Computed values

When tetragonal ScLiO2 in I-42d, #122 is calculated with BLYP, the calculated Eg is 4.66 eV.
We ran HSE06 on hexagonal SnAuV4C2 in P-6m2, #187 and found that its calculated Eg is 0.00 eV.